Calculated properties

- Sn3CdSe4 [R-3m], neutral point defect Sn_Se (next to 6 Sn), 32-atom simulation cell, with respect to the elemental phases: PBEsol (remark: doubtful) defect formation enthalpy ΔH_f 1.7 eV
- ZnCu7 [Fm-3m], neutral point defect v_Cu (next to 12 Cu), 32-atom host supercell, Cu-rich regime: vdW-DF (remark: doubtful: it includes the strain energy of another functional's geometry) defect formation enthalpy ΔH_f 0.7 eV